HSE06 hybrid DFT run on Cd5S2Se3 (space group R3m) finished: formation energy = -0.77 eV/atom
rSCAN run on PtTiY (space group P4/nmm) finished: formation energy = -0.93 eV/atom
DFT (PBEsol) run on CaGa2O4 (space group Cmcm) finished: formation energy = -2.26 eV/atom
HSE06 hybrid DFT run on Ca3Zn (space group Pm-3m) finished: formation energy = 0.03 eV/atom
vdW-DF-cx run on Mg4ZnS5 (space group R3m) (remark: doubtful: it includes the strain energy of another functional's geometry) finished: formation energy = -1.39 eV/atom
DFT (PBEsol) run on Ni8N (space group Fm-3m) finished: formation energy = 0.02 eV/atom
HSE06 hybrid DFT run on AlInS3 (space group R32) (remark: doubtful: it includes the strain energy of another functional's geometry) finished: formation energy = -0.85 eV/atom
DFT (PBEsol) run on Hg4MgSeTe5Zn (space group Cm) finished: formation energy = -0.32 eV/atom
DFT-LDA run on ScZn2 (space group P-62m) (remark: doubtful: it includes the strain energy of another functional's geometry) finished: formation energy = -0.37 eV/atom
DFT (PBEsol) run on CaCdSe4Zn2 (space group Pmm2) finished: formation energy = -0.87 eV/atom
r²SCAN+D3(BJ) run on chalcopyrite AgAlS2 (remark: doubtful: it includes the strain energy of another functional's geometry) finished: formation energy = -0.95 eV/atom
LAK run on Ga2PtRu (space group P4/mmm) finished: formation energy = -0.53 eV/atom
r²SCAN-L run on AlSi3Sr2 (space group P-6m2) finished: formation energy = -0.39 eV/atom
DFT (PBEsol) run on AgAlSTe (space group I2_12_12_1) finished: formation energy = -0.49 eV/atom
DFT-LDA run on Mg5ZnSe (space group P4/mmm) finished: formation energy = -0.16 eV/atom
mBEEF run on S2SnTe2Ti (space group P3m1) (remark: doubtful: it includes the strain energy of another functional's geometry) finished: formation energy = -0.60 eV/atom
SevenNet-0 (machine-learned potential) run on CaBiO3 (space group R3) finished: formation energy = -1.90 eV/atom
DFT-LDA run on CdSn2IBr5 (space group Cm) (remark: doubtful: it includes the strain energy of another functional's geometry) finished: formation energy = -0.98 eV/atom
RPA@r²SCAN run on Mg2N2Zn (space group I4/mmm) finished: formation energy = -0.58 eV/atom
HSE06 hybrid DFT run on GaGeKS3Se (space group P1) finished: formation energy = -0.80 eV/atom
rMS-RPBEl run on CrNi3P3Pd2 (space group Amm2) finished: formation energy = -0.49 eV/atom
DFT-LDA run on AlGa3O4 (space group C2) finished: formation energy = -2.02 eV/atom
DFT-LDA run on CdMgSe5Zn3 (space group Imm2) finished: formation energy = -0.74 eV/atom
DFT (PBEsol) run on K2Li2TiTe4 (space group C222) finished: formation energy = -0.93 eV/atom
HSE06 hybrid DFT run on Cd2Sc (space group P6/mmm) finished: formation energy = -0.27 eV/atom
PET-OMat-S (machine-learned potential) run on YRuIrGa2 (space group I-4m2) finished: formation energy = -0.56 eV/atom
rVV10 run on NbSn2PtS8 (space group P2/m) finished: formation energy = -0.59 eV/atom
r²SCAN+D3(BJ) run on RbAlPH (space group P63mc) (remark: doubtful: it includes the strain energy of another functional's geometry) finished: formation energy = -0.60 eV/atom
RPA@r²SCAN run on CaIrNiSi2 (space group I-4m2) finished: formation energy = -0.69 eV/atom
MS-PBEl run on CuPSr (space group P-6m2) finished: formation energy = -0.79 eV/atom
r2SCAN meta-GGA run on SrMgAg2Si2 (space group P-3m1) finished: formation energy = -0.22 eV/atom
PET-MAD-S 1.6 (machine-learned potential) run on Cl6Cs2RbW (space group Fm-3m) finished: formation energy = -1.62 eV/atom